Simulation summary

Task: estimate the r2SCAN+U+rVV10 result for Sn₂NiO₅ (Pmn2₁, no. 31).
Answer: formation energy -1.74 eV/atom